DFT results

CrTiO4 (Cmmm) / r2SCAN meta-GGA / formation enthalpy: -2.7 eV/atom
Zr5Cr5P5H3 (Pmmn) / r2SCAN meta-GGA / formation enthalpy: -0.8 eV/atom
Rb2PtBr5 (I4/mmm) / r2SCAN+rVV10 / formation enthalpy: -1.2 eV/atom
beta-TeI / r2SCAN+rVV10 / formation enthalpy: -0.1 eV/atom [experiment: TeI (α, P-1): formation enthalpy = -7.91 kJ/mol (298.15 K, e.m.f.)]
K3NiSiO5 (Pc) / r2SCAN meta-GGA / formation enthalpy: -2.0 eV/atom
Ag2RhSnSe4 (P2/m) / r2SCAN meta-GGA / formation enthalpy: -0.3 eV/atom
Na4AgHgF8 (I4/mmm) / r2SCAN meta-GGA / formation enthalpy: -2.2 eV/atom
TaVH2Se4 (Pm) / r2SCAN+rVV10 / formation enthalpy: -0.7 eV/atom
Cs2SnGeBr6 (Pm) / r2SCAN+rVV10 / formation enthalpy: -1.3 eV/atom
Cs2NaAlF6 (P-6m2) / r2SCAN meta-GGA / formation enthalpy: -3.4 eV/atom
Tl3Zn2F7 (I4/mmm) / r2SCAN meta-GGA / formation enthalpy: -2.3 eV/atom
ZrMn2FePt4 (P4/mmm) / r2SCAN meta-GGA / formation enthalpy: -0.8 eV/atom
MgBeH4 (Cmcm) / r2SCAN meta-GGA / formation enthalpy: -0.2 eV/atom
NiCr2S4 (I41md) / r2SCAN meta-GGA / formation enthalpy: -0.9 eV/atom
PbB2O3F2 (Pmn21) / r2SCAN+rVV10 / formation enthalpy: -2.6 eV/atom
Pt2GeSiTe2 (P-1) / r2SCAN+rVV10 / formation enthalpy: -0.5 eV/atom
half-Heusler VRuSb / r2SCAN meta-GGA / formation enthalpy: -0.3 eV/atom
KCuMnSe2 (I-4m2) / r2SCAN meta-GGA / formation enthalpy: -0.9 eV/atom
α-quartz-type BAsO4 / r2SCAN meta-GGA / formation enthalpy: -1.8 eV/atom
K3CrF6 (Fm-3m) / r2SCAN+U+rVV10 / formation enthalpy: -3.1 eV/atom [experiment: K3CrF6 (phase not stated): formation enthalpy = -2977 kJ/mol, or -3.085 eV/atom]
Ag2V2O7 (C2/m) / r2SCAN meta-GGA / formation enthalpy: -1.6 eV/atom
CuNbBr6 (P1) / r2SCAN+D4 / formation enthalpy: -0.9 eV/atom
Nb3Mo3Ir2 (R32) / r2SCAN meta-GGA / formation enthalpy: -0.3 eV/atom
HfVMoN (P4/nmm) / r2SCAN meta-GGA / formation enthalpy: -1.0 eV/atom
BaSrTa2O6 (P4/mmm) / r2SCAN meta-GGA / formation enthalpy: -3.1 eV/atom
FeVO3 (Cc) / r2SCAN+U / formation enthalpy: -2.0 eV/atom
Ba2SbO4 (I4/mmm) / r2SCAN+rVV10 / formation enthalpy: -2.4 eV/atom
CaThF5 (P212121) / r2SCAN meta-GGA / formation enthalpy: -4.0 eV/atom
inverse perovskite Sc3AlC / r2SCAN meta-GGA / formation enthalpy: -0.7 eV/atom
NiAg7OF (P-3m1) / r2SCAN meta-GGA / formation enthalpy: -0.4 eV/atom
Hf2OSe3 (P-3m1) / r2SCAN+rVV10 / formation enthalpy: -2.1 eV/atom
YbGaGe (P63/mmc) / r2SCAN meta-GGA / formation enthalpy: -0.7 eV/atom